{"compound": "galena (PbS)", "space_group": "Fm-3m", "method": "r²SCAN", "bulk modulus [GPa]": 58, "lab value": "bulk modulus = 59.33 GPa (rock salt, single crystal, from stiffness constants)"}